## Al2PN [Cm], (010) surface, 15.6 Å film
PET-MAD-S 1.6 (machine-learned potential) results
γ_surf: 0.97 J/m2